DFT results

[r2SCAN+rVV10, from the Fermi surface] TaSe (R-3m): average plasma frequency = 1.71 eV
[r2SCAN+rVV10] Cr1 Hg3 O6 (P-1): mass per unit volume = 8.34 g/cm^3, E_compound − E_competing phases = 29 meV per atom, atomisation energy per atom = 3.31 eV per atom
[r2SCAN+rVV10] As3 Ti4 (I-43d): mass per unit volume = 6.20 g/cm^3, E_compound − E_competing phases = 33 meV per atom, atomisation energy per atom = 5.14 eV per atom, electronic DOS g(E_F) = 0.82 per eV per atom
[optB86b-vdW] Lu2Se (P63/mmc): volume per atom = 25 Å3/atom